Computed values

r²SCAN gives Au<sub>2</sub>Rb<sub>2</sub>Cl<sub>5</sub> in P-1 a ratio of the largest to the intermediate plasma frequency (r2SCAN) of 12.2.

r²SCAN predicts that Cs2Au2Cl5 in Cmmm has a ratio of the largest to the intermediate plasma frequency (r2SCAN) of 5.2.